cyclo[C(CH2CH3)(SiH3)CHCHCHCH]* → cyclo[C(CH2CH3)(SiH2)CHCHCHCH]* + H* on Ni-terminated δ-Ni2Si(100) (axes b < a < c) | rev-vdW-DF2 (remark: this method missed its lab check; it probably has a faster way to split) | activation barrier relative to the adsorbed reactant: 0.02 eV | transition-state level on the energy profile, with the gas-phase reactant as zero: -3.06 eV
Os2Al3 (I4/mmm), orientation-averaged, single crystal, diffuse surface scattering (p = 0) | r2SCAN + a Boltzmann size-effect model (remark: not checked against measurements; its bulk resistivity comes from a calculation that missed its lab check) | thin-film resistivity at 295 K and 5 nm thickness: 43.3 μΩ-cm | thin-film resistivity at 295 K and 10 nm thickness: 32.2 μΩ-cm | thin-film resistivity at 295 K and 20 nm thickness: 26.2 μΩ-cm | thin-film resistivity at 295 K and 50 nm thickness: 22.6 μΩ-cm
cyclo[C(O)CCCHCHCHCHCH]* → CCCHCHCHCHCHCO* on Cu(111) | optB88-vdW//rev-vdW-DF2 (remark: the same calculation in rev-vdW-DF2 missed its lab check; a lower path, on which other bonds change too, may exist) | activation barrier relative to the adsorbed reactant: 1.54 eV
Si, (Ge_Si + C_i) complex, charge -1, spin 1/2, about Cs symmetry, nucleus: Si with 4 Si at 2.32 to 2.36 Å, 3.69 Å from the atom with the most spin, mean of 2 alike | DFT-HSE06 (remark: the isotropic part lacks core polarization) | isotropic hyperfine constant a(²⁹Si): -22.3 MHz | A_dip(²⁹Si) (A∥ = A_iso + 2A_dip): -2.61 MHz
SiCl2F2(ads) on NiSi2(111) with Si termination | detailed balance with unit sticking on optB88-vdW//rev-vdW-DF2 (remark: the same calculation in rev-vdW-DF2 missed its lab check on binding energies) | log10(k_des/s⁻¹) at 200 °C: 12.2 | log10(k_des/s⁻¹) at 300 °C: 12.8 | log10(k_des/s⁻¹) at 400 °C: 13.1
regular Zn-O bonding site near the all-amorphous interface of Al2O3 on InGa3Zn2O8, 1.6 Å into the amorphous InGa3Zn2O8 from interface 1, total charge 0, reaction: Zn-O + H2O → Zn-OH + H-O | RPBE + transition-state theory with a kT/h prefactor (remark: one path at one site in one model; the bonds that change differ from those named; not checked against measurements) | base-10 logarithm of the zero-point-corrected forward rate in s⁻¹ at 125 °C: 5.4 | base-10 logarithm of the zero-point-corrected forward rate in s⁻¹ at 400 °C: 8.7 | log10 of the reverse-reaction rate per second with zero-point vibrational energy correction, 125 °C: 8.7 | log10 of the reverse-reaction rate per second with zero-point vibrational energy correction, 400 °C: 10.7
clean Si(001)-(2×1) with its surface layer replaced by Ge, reaction In (adatom) + Ge (top layer) → In (top layer) + Ge (adatom) (an adatom's exchange into the top layer), in-plane supercell area 2.36 nm² | RPBE//r2SCAN+rVV10 (remark: not checked against measurements) | reaction energy, E(products) − E(reactants): 1.03 eV | ΔE_r (product at best site found): 0.76 eV
zinc-blende Si0.5Ge0.5 (F-43m), N_Si center, ordered alloy, total magnetic moment 1 μB for q = 0 and 0 μB for q = -1, metastable configuration for q = -1 | DFT-r2SCAN (remark: the same atoms are lower as another defect; from an extrapolated curve; such barriers missed their lab check, and real ones can be far lower) | classical activation energy for hole capture at charge -1, from the CC diagram: 2.19 eV
amorphous SiBCN containing 8 atomic percent hydrogen (modeled as Si28B24N54C8H10), reaction B-C + H2 → B-H + H-C of one molecule with one B-C bond, for cleavage of one typical 1.61 Å bond between the attacked B center with 2 N and 1 C ligands and a leaving C shared by 1 B and 3 Si at 102, 110 and 132 degrees to that bond | r2SCAN+rVV10 (remark: the glass is a bond-switching model; other bonds change too; this glass's gap and easiest reactions may be those of defects) | ZPE correction to the TS energy (relative to the gas-phase molecule and the empty glass): 0.16 eV
amorphous In-Ga-Zn oxide (In:Ga:Zn = 5:1:3), In atom (bonded to 6 O; 3.48 Å from the defect) at interstitial H (charge -1; as a hydroxyl; nearest metals Zn at 2.6 Å, In at 2.6 Å, Zn at 3.0 Å, In at 3.0 Å and In at 3.2 Å) | HSE06 on r2SCAN geometries (remark: such values missed their lab check, which had only other elements; a learned potential made the glass; it may ionize in a larger cell; metals trap two of the electrons, and in HSE06 such forms are almost never as stable as charge +1; includes a lasting rearrangement of the glass) | ¹¹⁵In nuclear quadrupole coupling constant (C_Q): -174 MHz
β-Si3N4 (P63/m), Sb on Si's site, in its lowest form at each charge | DD-r2SCAN (remark: not checked against measurements) | min eig(P_ij), elastic dipole tensor, q = +1, E_F − E_VBM = 0 (positive for expansion): 14.8 eV | middle eigenvalue of the elastic dipole tensor, charge state +1, E_F at the valence band maximum (positive for lattice expansion): 16.5 eV | most positive principal value of the elastic dipole tensor for charge state +1, Fermi level pinned at the VBM (positive for an expansive defect): 16.7 eV
Cd-substituted polar orthorhombic HfO2 with Cd on 3.12% of cation sites and 1.56% of the O sites vacant to compensate it, fully relaxed Hf31CdO63 supercell, one special quasi-random structure | r2SCAN+rVV10 | density (ρ): 10.391 g/cm^3 | effective polar phonon wavenumber: 309 1/cm